monoclinic Bi₂Sr₂O₂Te₃ in C2/m / r2SCAN+rVV10 and r2SCAN / ⟨ħω_LO⟩ 20 meV
monoclinic PdSiTe₃ in C2/m / r2SCAN+rVV10 and r2SCAN / ⟨ħω_LO⟩ 28 meV
orthorhombic Zn₃MgO₄ in Pmn2₁ / r2SCAN / ⟨ħω_LO⟩ 73 meV
BaAg2SnS4 in I222 / r2SCAN / ⟨ħω_LO⟩ 22 meV
monoclinic AgYBaTe₃ in P2₁/m / r2SCAN+rVV10 and r2SCAN / ⟨ħω_LO⟩ 19 meV
Ruddlesden–Popper Ti₂Sr₃O₇ / r2SCAN / ⟨ħω_LO⟩ 79 meV
monoclinic GeP in C2/m / r2SCAN+rVV10 and r2SCAN / ⟨ħω_LO⟩ 37 meV
monoclinic Ho₂S₃ (holmium sesquisulfide) in P2₁/m / r2SCAN / ⟨ħω_LO⟩ 36 meV
NaTbSe2 in R-3m / r2SCAN+rVV10 and r2SCAN / ⟨ħω_LO⟩ 27 meV
tetragonal Ag₂ZnSnS₄ (AZTS) in I-42m / r2SCAN / ⟨ħω_LO⟩ 34 meV
orthorhombic PtBa₃Se₂ in Immm / r2SCAN+rVV10 and r2SCAN / ⟨ħω_LO⟩ 18 meV
monoclinic SiSe₂ (silicon(IV) selenide) in P2₁/c / r2SCAN+rVV10 and r2SCAN / ⟨ħω_LO⟩ 46 meV
cubic Y₂CaO₄ in Fd-3m / r2SCAN / ⟨ħω_LO⟩ 70 meV
monoclinic B₈O in Cm / r2SCAN / ⟨ħω_LO⟩ 112 meV
Cs6K3AlSb4 in P63/mmc / r2SCAN+rVV10 and r2SCAN / ⟨ħω_LO⟩ 13 meV
A-type praseodymium sesquioxide in P-3m1 / r2SCAN / ⟨ħω_LO⟩ 62 meV